Simulation summary

- Pd3HgCd3Sn in Pm, No. 6, -1% biaxial strain in the (100) plane: PBE longest distance from Pd to its first shell of neighbours 3.484 Å, strain normal to the (100) plane 1.027 %
- PdNi3Si4 in Pm, +2.4% uniaxial strain along [001]: PBEsol longest distance from Pd to its first shell of neighbours 2.775 Å, mean transverse strain -0.775 %
- PtPdGe2 in Pmn21, at 7.5 GPa: PBE longest distance from Pd to its first shell of neighbours 2.968 Å, change in volume -4.797 %
- Co5PdNi in Cm, No. 8, -2% biaxial strain in the (001) plane: PBE longest distance from Pd to its first shell of neighbours 2.630 Å, strain normal to the (001) plane 2.303 %
- PdNiGeSi in Pmm2, No. 25, at 1.5 GPa: PBE longest distance from Pd to its first shell of neighbours 2.849 Å, change in volume -1.044 %
- NiPdSi2 in P21, +3% biaxial strain in the (100) plane: r2SCAN longest distance from Pd to its first shell of neighbours 3.359 Å, strain normal to the (100) plane -3.651 %